At the PBEsol on r2SCAN geometries level, a copper dopant on a titanium site in tetragonal titanium trialuminide [I4/mmm] (chemical potentials bounded by the elemental phases or spontaneous vacancy formation, competing compounds not considered) (remark: not checked against measurements) shows a solution energy (Ti-rich, Cu from bulk Cu) of 2.00 eV and a solution energy (Al-rich, Cu from bulk Cu) of 0.39 eV.
At the r²SCAN level, one P atom captured by the Al monovacancy in tetragonal titanium aluminide [P4/mmm] (8 Ti and 4 Al around P, counting Al vacancy formation relative to pure Al, P supplied by PH3 with loss of H2) (remark: not checked against measurements; run without spin, though r2SCAN would give the crystal moments) shows a solution energy (without zero-point energy) of -0.49 eV and a solution energy (with zero-point energy) of -0.70 eV.